First-principles data

crystal, space group, method, result
Cu2HgO4, I41/amd, HSE, calculated least direct gap 2.57 eV; calculated band gap with spin-orbit coupling 2.09 eV; calculated least direct gap with spin-orbit coupling 2.55 eV
Fe7Ca3Si6O24, "P1, triclinic", HSE, calculated least direct gap 2.27 eV
NiGeF6, P-31c, HSE, calculated least direct gap 6.36 eV
Co2NiAsO6, "R3, rhombohedral", HSE, calculated least direct gap 4.00 eV